Simulation summary

Zn5ZrMg4 [P4/mmm] by PET-OMat-S (machine-learned potential) → second-order elastic constant C44 45.64 GPa, isotropic Poisson ratio (VRH) 0.337
YCu2Al3 [P6/mmm], Zn substituting for Al, 1 in 18 by r²SCAN → average DOS within approximately ±0.4 eV of the Fermi level 0.243 states/eV per atom
Mg2Si [Pnma], (001) surface, 4.0 Å film by r2SCAN+D4 → ionization potential 3.0 eV
Ga3CuIr4 [I4/mmm], neutral antisite Ga on the Cu sublattice, 32-atom supercell, elemental reference states by r²SCAN → ΔEf -1.1 eV
Nb2SrKO6F [Immm], neutral Nb vacancy, 44-atom supercell by r2SCAN+rVV10 → theoretical largest gap near EF 1.218 eV, theoretical E_gap (HOMO-LUMO) 1.218 eV
InPt9Ti2 [P4/mmm], neutral Pt vacancy (site 2 of 4), 24-atom supercell, elemental reference states by GGA-PBEsol → ΔEf 2.2 eV
WSrBa2O6(010) [C2/m], slab thickness = 6.0 Å by HSE → theoretical Eg^dir 3.526 eV
InHgTlBr5Cl [P1] by DFT-LDA (remark: doubtful: it relaxed to a cell whose proportions differ from the given one's by over 8%) → electron band mass 0.87 mₑ